* TlRbSb [C2/m]: hybrid DFT (HSE06) calculated band gap 0.00 eV
* PbKRb$_2$F$_8$ [P2/m]: DFT (r2SCAN) mean Bader charge on rubidium atoms 0.92 e, mean Bader charge on potassium atoms 0.91 e, mean Bader charge on lead atoms 2.49 e, mean Bader charge on fluorine atoms -0.66 e
* Pt$_3$CoY$_2$Ge$_4$ [P$\bar{4}$m2]: DFT (r2SCAN) unsigned on-site spin magnetic moment (Co, w/ SOC) 1.46 Bohr magnetons
* UScPb$_2$S$_6$ [P2$_1$/c]: DFT (r2SCAN) calculated band gap 1.25 eV
* Sr2AuGa5 [Cmcm]: DFT (r2SCAN) plasma energy ħω_p 3.39 eV, √⟨v_F²⟩ 5.22 ×10⁵ m/s, λ × ρ$_0$ 24.0 ×10⁻¹⁶ Ω m², minimum plasma frequency 2.60 eV, maximum plasma energy ħω_p 3.73 eV, resistivity × MFP along the best axis 19.1 ×10⁻¹⁶ Ω m²
* In$_4$Ag$_5$ [P$\bar{1}$]: DFT (r2SCAN) CIELAB lightness L* 91, CIELAB red-green coordinate a* 0.00, b* 2, C* value in CIELAB color space 2
* InCuDy [P$\bar{6}$2m]: DFT (r2SCAN) bare conduction-electron plasma energy E$_p$ 3.72 eV, minimum Drude plasma frequency over polarization directions 2.47 eV, energy of the lowest plasmon mode 13.35 eV, total solar absorptance of an opaque surface 43 %, visible light transmission (VLT) through a 10 nm film 25 %, spectral width of the hyperbolic regime 0.00 eV
* Bi$_3$CeNa$_3$Se$_8$ [R$\bar{3}$m]: r2SCAN+rVV10 formation energy from the elements -1.03 eV/atom
* Au$_6$HfMg$_5$ [Immm]: DFT (r2SCAN) imaginary part of the dielectric constant due to interband transitions at 3 eV 6.3, imaginary part of the dielectric constant due to interband transitions at 5 eV 4.3
* Ga$_4$Sr$_5$ [C2/m]: DFT (r2SCAN) bare conduction-electron plasma energy E$_p$ 2.07 eV, minimum Drude plasma frequency over polarization directions 1.60 eV, energy of the lowest plasmon mode 10.61 eV, plasmonic figure of merit −ε′/ε″ at 633 nm 0.21, total solar absorptance of an opaque surface 49 %, visible light transmission (VLT) through a 10 nm film 36 %
* PbO$_2$ [C2/m]: DFT (r2SCAN) closest Pb–O contact distance 2.15 Å
* PtCaBaO$_3$ [C2/m]: DFT (r2SCAN) V/N 15.4 Å³/atom
* ZnRhFeV [F$\bar{4}$3m]: DFT (r2SCAN) V/N 12.8 Å³/atom
* NpRhRbSe$_3$ [P2$_1$/m]: r2SCAN+rVV10 calculated band gap with SOC 0.00 eV
* YNiRhGa2 [I-4m2]: DFT (r2SCAN) plasma energy ħω_p 4.83 eV, √⟨v_F²⟩ 5.70 ×10⁵ m/s, λ × ρ$_0$ 13.0 ×10⁻¹⁶ Ω m², minimum plasma frequency 4.03 eV, maximum plasma energy ħω_p 6.13 eV, resistivity × MFP along the best axis 8.69 ×10⁻¹⁶ Ω m²
* Cr$_2$BaS$_4$ [Pmmn]: DFT (r2SCAN) Pugh's ratio B/G 2.04, P-wave velocity V$_P$ 5.16 km/s, shear wave velocity 2.81 km/s, mean sound speed 3.13 km/s, Debye temp. 329 K, κ$_{min}$ 0.75 W/mK